Calculated properties

- L12 TiIr3 in Pm-3m, Ta substituting for Ti, 1 in 8: r2SCAN+SOC (remark: doubtful: it includes the strain energy of another functional's geometry) substitutional energy 0.1 eV
- B2 USb: MGGAC electronic density of states near the Fermi level (within about 0.2 eV) 0.784 states/eV per atom, Fermi velocity averaged over the Fermi surface 1.608 10⁵ m/s, spin polarization around the Fermi energy 77.33 %, largest single-site spin moment (m$_{max}$) 2.856 μ_B [measured: USb (NaCl type, Fm-3m): ordered moment = 2.8 μB (for U)]
- ilmenite-type ZnSiO3 in R-3, (11-20) surface, 7.1 Å film: HISS ionisation energy 8.8 eV
- intermetallic Ag$_8$In (001) surface in No. 139, 8.3-Å-thick slab: HSE06 hybrid DFT (remark: doubtful: it includes the strain energy of another functional's geometry) surface formation energy 0.9 J m⁻²
- ordered WSTe$_{0.5}$Se$_{0.5}$ in No. 44: r2SCAN+D3(BJ) density ρ 8.641 g cm⁻³, avg. NN distance r$_{NN}$ 2.501 Å, unit-cell parameter a 3.282 Å, unit cell dimension b 26.36 Å, c-axis lattice parameter 5.672 Å, mean interatomic distance between selenium and its 3 nearest neighbouring atoms 2.514 Å
- intermetallic Ag$_6$Sn$_5$ in No. 12, neutral Sn monovacancy (V$_{\mathrm{Sn}}$) (4-fold site), 33-atom supercell, Ag-rich conditions: DFT-LDA (remark: doubtful: it includes the strain energy of another functional's geometry) defect formation energy 1.1 eV
- intermetallic Sc$_3$Ni$_2$In$_4$ in No. 174, Ga replacing In (Ga$_{\mathrm{In}}$) (11-fold site), 1/12 substitution: r2SCAN meta-GGA substitutional energy -0.3 eV
- NbWMo2C2 in P21, (001) surface, 18.2 Å film: HSE06 hybrid DFT electronic density of states near the Fermi level (within about 0.2 eV) 0.461 states/eV per atom
- intermetallic VMoNi$_{12}$In$_2$ in No. 139: r2SCAN meta-GGA unit-cell parameter a 5.136 Å, c-axis lattice parameter 14.46 Å, density ρ 9.409 g cm⁻³, avg. NN distance r$_{NN}$ 2.491 Å, mean interatomic distance between indium and its 12 nearest neighbouring atoms 2.624 Å
- intermetallic La$_2$RhPtZn$_4$ in No. 38, neutral La monovacancy (V$_{\mathrm{La}}$) (17-fold site), 32-site supercell, all Δμ = 0 relative to the elemental phases: DFT (PBEsol) (remark: doubtful: it relaxed to a cell whose proportions differ from the given one's by over 8%) defect formation energy 3.4 eV
- Pt2Ga2Al in P-3m1, (0001) surface, 10.3 Å film: HSE06 hybrid DFT calculated band-gap energy 0.0 eV
- PuSb in Fm-3m: HSE06 hybrid DFT calculated band-gap energy 0.0 eV